First-principles data

## double perovskite Ca2InOsO6
DFT-r2SCAN results
shear modulus of elasticity: 75.0 GPa
tensile modulus: 196 GPa
transverse contraction ratio: 0.30
density: 6.53 g/cm³
hydrostatic bulk modulus: 166 GPa
universal anisotropy index A^U: 0.11

## Mg2Zn7 (space group R-3m)
DFT-r2SCAN results
shear modulus of elasticity: 37.7 GPa
tensile modulus: 97.1 GPa
transverse contraction ratio: 0.29
density: 5.87 g/cm³
hydrostatic bulk modulus: 76.4 GPa
universal anisotropy index A^U: 0.58

## Ag2 Ge1 Hg1 S2 Se2 (space group Fmm2)
r2SCAN+rVV10 results
shear modulus of elasticity: 13.0 GPa
tensile modulus: 36.3 GPa
transverse contraction ratio: 0.40
density: 6.05 g/cm³
hydrostatic bulk modulus: 58.0 GPa
universal anisotropy index A^U: 1.0

## CuMnP2S6 (space group C2)
r2SCAN+rVV10 results
shear modulus of elasticity: 17.9 GPa
tensile modulus: 45.5 GPa
transverse contraction ratio: 0.27
density: 3.14 g/cm³
hydrostatic bulk modulus: 26.2 GPa
universal anisotropy index A^U: 4.2